Crystal	Space group	System	Theory	Remark	Result
alpha-aluminum(III) oxide	No. 167	pair made of a Ca substitutional on Al and a La substitutional on Al, charge 0, spin 1/2, about C1 symmetry, nucleus: O with 3 Al at 1.86 to 1.96 Å and 1 Ca at 2.47 Å, with the most spin	PBEsol on HSE06 geometries	-	isotropic ¹⁷O hyperfine constant A_iso -37.2 MHz; A_dip(¹⁷O) (A∥ = A_iso + 2A_dip) -61.4 MHz; quadrupolar coupling constant χ of oxygen-17 -4.83 MHz; Voronoi atomic spin population ρ 0.386 electrons
baddeleyite (zirconium(IV) oxide)	-	pair made of an Al substitutional on Zr and a F substitutional on O, charge +1, spin 1/2, on the O site with 3 Zr at a mean 2.09 Å, about C1 symmetry, nucleus: O with 1 Al at 1.93 Å and 3 Zr at 2.24 to 2.77 Å, 2.38 Å from the atom with the most spin	DD-PBE0 on HSE06 geometries	a lower, rearranged state exists	isotropic ¹⁷O hyperfine constant A_iso -32.5 MHz; A_dip(¹⁷O) (A∥ = A_iso + 2A_dip) -34.2 MHz; quadrupolar coupling constant χ of oxygen-17 -3.45 MHz; Voronoi atomic spin population ρ 0.211 electrons
zircon-type hafnium(IV) silicate	-	pair made of a P substitutional on Si and a Ti substitutional on Hf, charge -2, spin 1/2, about C1 symmetry, nucleus: O with 1 P at 1.56 Å and 1 Hf at 2.07 Å, 2.75 Å from the atom with the most spin	HSE06	-	isotropic ¹⁷O hyperfine constant A_iso -10.3 MHz; A_dip(¹⁷O) (A∥ = A_iso + 2A_dip) -2.30 MHz; quadrupolar coupling constant χ of oxygen-17 -5.74 MHz; quadrupolar asymmetry parameter η_Q 0.12; Voronoi atomic spin population ρ 0.016 electrons; PAW-sphere s spin population of the atom 0.001 electrons
MgO	Fm-3m	Mn on Mg's site, charge +2, spin 3/2, about Oh symmetry, nucleus: O with 1 Mn at 1.93 Å and 5 Mg at 2.13 to 2.34 Å, 1.93 Å from the atom with the most spin, mean of 6 alike	HSE06	-	isotropic ¹⁷O hyperfine constant A_iso -0.52 MHz; A_dip(¹⁷O) (A∥ = A_iso + 2A_dip) 3.59 MHz; quadrupolar coupling constant χ of oxygen-17 -4.53 MHz; quadrupolar asymmetry parameter η_Q 0.00; Voronoi atomic spin population ρ -0.003 electrons; N_p↑ − N_p↓ in the atom's PAW sphere -0.011 electrons
monoclinic hafnium(IV) oxide	-	pair made of a La substitutional on Hf and a W substitutional on Hf, charge +2, spin 1/2, about C1 symmetry, nucleus: O with 2 Hf at 2.04 to 2.08 Å, 1 O at 2.09 Å and 1 La at 2.36 Å, 2.09 Å from the atom with the most spin	r2SCAN on HSE06 geometries	in a test radical the isotropic part was over 25% off the all-electron value	isotropic ¹⁷O hyperfine constant A_iso -77.4 MHz; A_dip(¹⁷O) (A∥ = A_iso + 2A_dip) -71.0 MHz
β-Ga2O3	C2/m	Fe on Ga's site next to In on Ga's site, charge 0, spin 5/2, on the Ga site with 6 O at a mean 2.00 Å and the Ga site with 6 O at a mean 2.00 Å, about C1 symmetry, nucleus: O with 3 Ga at 1.86 to 2.07 Å and 1 Fe at 2.10 Å, 2.1 Å from the atom with the most spin	PBEsol on HSE06 geometries	-	isotropic ¹⁷O hyperfine constant A_iso -9.83 MHz; A_dip(¹⁷O) (A∥ = A_iso + 2A_dip) -2.59 MHz; quadrupolar coupling constant χ of oxygen-17 -2.64 MHz; Voronoi atomic spin population ρ 0.089 electrons
wurtzite ZnO	P63mc	Ag on Zn's site next to Mg on Zn's site, charge +1, spin 1, about C1 symmetry, nucleus: O with 3 Zn at 1.96 to 2.01 Å and 1 Ag at 2.08 Å, 2.08 Å from the atom with the most spin	DD-PBE0 on HSE06 geometries	-	isotropic ¹⁷O hyperfine constant A_iso -12.3 MHz; A_dip(¹⁷O) (A∥ = A_iso + 2A_dip) -14.5 MHz; quadrupolar coupling constant χ of oxygen-17 -2.84 MHz; Voronoi atomic spin population ρ 0.209 electrons
rutile tin(IV) oxide	No. 136	Co substitutional on Sn, charge +1, spin 1, about C2v symmetry, nucleus: O with 1 Co at 1.81 Å and 2 Sn at 2.13 Å, 1.81 Å from the atom with the most spin	r2SCAN on HSE06 geometries	the ground state is unsure; in a test radical the isotropic part was over 25% off the all-electron value	isotropic ¹⁷O hyperfine constant A_iso -4.18 MHz; A_dip(¹⁷O) (A∥ = A_iso + 2A_dip) -10.9 MHz
HfZrO4	Pc	Mn on Hf's site, polar orthorhombic phase, Hf and Zr in alternate (001) planes, charge +1, spin 2, about C1 symmetry, nucleus: O with 1 Mn at 1.97 Å, 1 Zr at 2.41 Å and 1 Hf at 2.51 Å, 1.97 Å from the atom with the most spin	HSE06	a state with opposed spins is lower; the ground state is unsure	isotropic ¹⁷O hyperfine constant A_iso -12.4 MHz; A_dip(¹⁷O) (A∥ = A_iso + 2A_dip) -30.3 MHz; quadrupolar coupling constant χ of oxygen-17 -12.2 MHz; quadrupolar asymmetry parameter η_Q 0.54; Voronoi atomic spin population ρ 0.808 electrons; PAW-sphere s spin population of the atom 0.012 electrons
cubic yttrium sesquioxide	No. 206	Zn substitutional on Y, charge -2, spin 1/2, on the Y site with 6 O at a mean 2.28 Å, about C1 symmetry, nucleus: O with 1 Zn at 2.07 Å and 3 Y at 2.23 to 2.30 Å, 2.07 Å from the atom with the most spin	HSE06	this charge is never the stable one	isotropic ¹⁷O hyperfine constant A_iso -64.7 MHz; A_dip(¹⁷O) (A∥ = A_iso + 2A_dip) -10.7 MHz; quadrupolar coupling constant χ of oxygen-17 -3.00 MHz; quadrupolar asymmetry parameter η_Q 0.27; Voronoi atomic spin population ρ 0.079 electrons; PAW-sphere s spin population of the atom 0.007 electrons
anatase titanium(IV) oxide	-	vanadium substitutional on Ti, charge +2, spin 1/2, about C1 symmetry, nucleus: O with 1 V at 1.79 Å and 2 Ti at 2.08 to 2.10 Å, 2.62 Å from the atom with the most spin	PBEsol on HSE06 geometries	a lower, rearranged state exists	isotropic ¹⁷O hyperfine constant A_iso -6.74 MHz; A_dip(¹⁷O) (A∥ = A_iso + 2A_dip) -11.5 MHz; quadrupolar coupling constant χ of oxygen-17 -1.66 MHz; Voronoi atomic spin population ρ 0.074 electrons
tetragonal germanium(IV) oxide	-	Au substitutional on Ge, charge -1, spin 1, about D2h symmetry, nucleus: O with 2 Ge at 1.81 Å and 1 Au at 2.07 Å, 2.07 Å from the atom with the most spin, mean of 2 alike	r2SCAN on HSE06 geometries	in a test radical the isotropic part was over 25% off the all-electron value	isotropic ¹⁷O hyperfine constant A_iso -75.5 MHz; A_dip(¹⁷O) (A∥ = A_iso + 2A_dip) -9.99 MHz
wurtzite aluminium nitride	No. 186	pair made of a Hf substitutional on Al and an O substitutional on N, charge +1, spin 1/2, about C1 symmetry, nucleus: O with 3 Al at 1.86 to 2.02 Å and 1 Hf at 2.13 Å, part of the defect, 2.13 Å from the atom with the most spin	HSE06	-	isotropic ¹⁷O hyperfine constant A_iso -71.0 MHz; A_dip(¹⁷O) (A∥ = A_iso + 2A_dip) -10.2 MHz; quadrupolar coupling constant χ of oxygen-17 -1.52 MHz; quadrupolar asymmetry parameter η_Q 0.58; Voronoi atomic spin population ρ 0.093 electrons; PAW-sphere s spin population of the atom 0.007 electrons
quartz (silicon(IV) oxide)	No. 154	pair made of a C substitutional on Si and the Li interstitial, charge 0, spin 1/2, about C1 symmetry, nucleus: O with 1 C at 1.40 Å, 1 Si at 1.66 Å and 1 Li at 1.98 Å, 1.4 Å from the atom with the most spin	DD-PBE0 on HSE06 geometries	-	isotropic ¹⁷O hyperfine constant A_iso -20.6 MHz; A_dip(¹⁷O) (A∥ = A_iso + 2A_dip) -13.7 MHz; quadrupolar coupling constant χ of oxygen-17 -9.20 MHz; Voronoi atomic spin population ρ 0.067 electrons
bixbyite diindium trioxide	-	Be substitutional on In, charge 0, spin 1/2, on the In site with 6 O at a mean 2.19 Å, about C1 symmetry, nucleus: O with 4 In at 2.16 to 2.28 Å, 2.62 Å from the atom with the most spin	r2SCAN on HSE06 geometries	a lower, rearranged state exists; in a test radical the isotropic part was over 25% off the all-electron value	isotropic ¹⁷O hyperfine constant A_iso -21.5 MHz; A_dip(¹⁷O) (A∥ = A_iso + 2A_dip) -21.6 MHz
indium gallium zinc oxide	No. 10	pair made of a W substitutional on In and an In monovacancy, Ga and Zn ordered in rows, charge -1, spin 1/2, on the In site with 6 O at a mean 2.19 Å and the In site with 6 O at a mean 2.19 Å, about C1 symmetry, nucleus: O with 1 W at 2.03 Å, 1 Zn at 2.03 Å and 2 In at 2.21 to 2.22 Å, 2.03 Å from the atom with the most spin	r2SCAN on HSE06 geometries	sensitive to the k-mesh; in a test radical the isotropic part was over 25% off the all-electron value	isotropic ¹⁷O hyperfine constant A_iso -12.0 MHz; A_dip(¹⁷O) (A∥ = A_iso + 2A_dip) -3.89 MHz
hexagonal La2O3	P-3m1	N on O's site next to interstitial H, charge -1, spin 1/2, on the O site with 6 La at a mean 2.73 Å, about C3v symmetry, nucleus: O with 4 La at 2.33 to 2.42 Å, 3.82 Å from the atom with the most spin, mean of 3 alike	PBEsol on HSE06 geometries	this charge is never the stable one	isotropic ¹⁷O hyperfine constant A_iso 0.24 MHz; A_dip(¹⁷O) (A∥ = A_iso + 2A_dip) -1.75 MHz; quadrupolar coupling constant χ of oxygen-17 0.67 MHz; Voronoi atomic spin population ρ 0.036 electrons
zircon (ZrSiO4)	-	pair made of a F substitutional on O and a P substitutional on Si, charge +1, spin 1/2, about Cs symmetry, nucleus: O with 1 P at 1.54 Å and 2 Zr at 2.22 to 2.41 Å, 1.54 Å from the atom with the most spin, mean of 2 alike	PBEsol on HSE06 geometries	this charge is never the stable one	isotropic ¹⁷O hyperfine constant A_iso -34.2 MHz; A_dip(¹⁷O) (A∥ = A_iso + 2A_dip) -14.9 MHz; quadrupolar coupling constant χ of oxygen-17 -4.83 MHz; Voronoi atomic spin population ρ 0.088 electrons